Calculated properties

Zn2CaBa2As2F4 in No. 139 by DFT-r2SCAN -> bulk modulus B 62 GPa
PtMgTeO6 in No. 102 by DFT-HSE06 -> calculated E_g (direct) 2.42 eV, density 7.60 g cm⁻³, decomposition energy (negative if stable) 6 meV/atom
Zn2CdO3 in No. 44 by DFT-r2SCAN -> density 6.14 g cm⁻³, decomposition energy (negative if stable) 46 meV/atom
NbMoN in I41md by DFT-r2SCAN -> magnetization M 0.00 μB per atom
Zn4MgO5 in No. 36 by DFT-r2SCAN -> enthalpy of formation -1.88 eV atom⁻¹
Au2SbAsTe2 in No. 9, temperature: 600, bands: hse06, carriers: electrons, doping: 19 by perturbation theory (r²SCAN) -> clamped-ion permittivity ε_∞ used for AMSET transport calculations 34.0
delafossite CuYO2 in No. 166 by DFT-HSE06 -> calculated energy gap 3.91 eV [expt.: CuYO2 (phase not stated): optical gap = 3.5 eV]
Pd4Mg4Li2GeSb3 in No. 35 by r²SCAN+rVV10 -> modulus of elasticity in shear 40 GPa, E-modulus 104 GPa
(10-11) GaCu2O4 surface in No. 166 by DFT-r2SCAN -> specific surface energy 0.55 J/m2
Mn8FeGe7N16 in I-4 by DFT-r2SCAN -> enthalpy of formation -0.38 eV atom⁻¹
AlAsO4 in No. 109, temperature: 300, grain: 20 by DFT-r2SCAN -> maximum directional lattice thermal conductivity at 300 K from the Boltzmann transport equation with r2SCAN 31.23 W/(m·K), average lattice thermal conductivity κ_L at 300 K without isotope scattering (Boltzmann transport equation, r2SCAN) 27.99 W/(m·K), four-phonon scattering rate of heat-carrying phonons normalized to their total rate at 300 K (Boltzmann equation, r2SCAN functional) 2.6 %, phonon mean-free-path at a normalised accumulated thermal conductivity of 0.5 at 300 K (Peierls–Boltzmann equation, r²SCAN) 78.2 nm, BTE-calculated LTC along the a axis at 300 K using r2SCAN 26.33 W/(m·K), lattice thermal conductivity along the b axis at 300 K (BTE, r2SCAN) 26.33 W/(m·K)
Nb10Ta5Ba2O32 in No. 2 by DFT-r2SCAN -> magnetization M 0.00 μB per atom
NbInS2 in No. 187 by r²SCAN, from the Fermi surface -> average plasma frequency 3.13 eV
ScCuTe2 in No. 122 by HSE06+D3 -> calculated E_g (direct) 2.00 eV, calculated E_gap with SO coupling 1.76 eV, density 5.18 g cm⁻³, decomposition energy (negative if stable) 264 meV/atom
TiPt2O6 in No. 136 by r²SCAN+U -> enthalpy of formation -1.58 eV atom⁻¹
Ga3Fe2N5 in No. 44, temperature: 300 by DFT-r2SCAN (remark: without scattering by spins) -> maximum directional lattice thermal conductivity at 300 K from the Boltzmann transport equation with r2SCAN 121.75 W/(m·K), average lattice thermal conductivity κ_L at 300 K without isotope scattering (Boltzmann transport equation, r2SCAN) 109.85 W/(m·K), BTE-calculated LTC along the a axis at 300 K using r2SCAN 121.75 W/(m·K), lattice thermal conductivity along the b axis at 300 K (BTE, r2SCAN) 77.98 W/(m·K), κ_L along c at 300 K (r2SCAN-BTE) 104.24 W/(m·K)